{"compound": "phosphorus (P)", "system": "ultrathin sheet, +1.6% in-plane biaxial strain", "method": "vdW-DF-C09", "EA [eV]": 4.17}
{"compound": "Mo2SSe3", "system": "sheet, -0.75% biaxial strain in its plane", "method": "r2SCAN", "remark": "doubtful", "EA [eV]": 4.17}
{"compound": "aluminum nitride (AlN)", "system": "ultrathin sheet", "method": "r2SCAN", "EA [eV]": 2.09}
{"compound": "GeSSe", "system": "ultrathin sheet, in the SnSSe lattice", "method": "PBE", "EA [eV]": 5.90}
{"compound": "LuNbN2Br2", "system": "ultrathin sheet, in the ScNbN2Br2 lattice", "method": "HSE06", "remark": "doubtful", "EA [eV]": 5.56}
{"compound": "ordered InSe0.5S0.5", "system": "ultrathin sheet", "method": "r2SCAN", "remark": "doubtful", "EA [eV]": 4.42}
{"compound": "TiSnS4", "system": "ultrathin sheet", "method": "RPBE", "EA [eV]": 6.21}
{"compound": "GeBiSbTe4", "system": "ultrathin sheet", "method": "PBEsol", "remark": "doubtful", "EA [eV]": 4.93}
{"compound": "ScTeCl", "system": "ultrathin sheet, uniaxial strain of +2% parallel to the shortest primitive vector, no Poisson relaxation", "method": "LDA", "EA [eV]": 5.06}
{"compound": "indium monotelluride (InTe)", "system": "ultrathin sheet", "method": "PBEsol", "EA [eV]": 3.81}
{"compound": "PbCdBr4", "system": "ultrathin sheet, +1% in-plane biaxial strain", "method": "WC", "EA [eV]": 3.77}
{"compound": "PtSnS4", "system": "ultrathin sheet", "method": "PBEsol", "EA [eV]": 4.91}
{"compound": "SnSSe", "system": "ultrathin sheet", "method": "HSE06", "EA [eV]": 5.03}
{"compound": "calcium hydride chloride (CaHCl)", "system": "ultrathin sheet", "method": "PBE", "EA [eV]": 2.69}
{"compound": "tungsten disulfide (WS2)", "system": "ultrathin sheet, εyy = +2%, other strain components zero, y in-plane and ⊥ shortest lattice vector", "method": "PBE", "EA [eV]": 4.08}
{"compound": "ZrSSe", "system": "ultrathin sheet", "method": "r2SCAN", "remark": "doubtful", "EA [eV]": 5.21}
{"compound": "Al2BN3", "system": "sheet, -2% biaxial strain in its plane", "method": "PBE+D3", "EA [eV]": 1.42}
{"compound": "cadmium oxide (CdO)", "system": "ultrathin sheet", "method": "r2SCAN", "EA [eV]": 4.01}
{"compound": "ordered BiSbSe0.5Te2.5", "system": "ultrathin sheet", "method": "PBE", "remark": "doubtful", "EA [eV]": 4.44}
{"compound": "vanadium pentoxide (V2O5)", "system": "ultrathin sheet, +1.5% in-plane biaxial strain", "method": "r2SCAN", "EA [eV]": 7.35}
{"compound": "YLuCl6", "system": "ultrathin sheet, +0.75% in-plane biaxial strain", "method": "PBE", "EA [eV]": 3.14}
{"compound": "TeMoO6", "system": "ultrathin sheet", "method": "LDA", "remark": "doubtful", "EA [eV]": 9.75}
{"compound": "bismuth sulfide (Bi2S3)", "system": "ultrathin sheet, in the Bi2Se3 lattice", "method": "PBE", "EA [eV]": 5.71}
{"compound": "germanium selenide (GeSe)", "system": "ultrathin sheet", "method": "PW91", "EA [eV]": 3.46}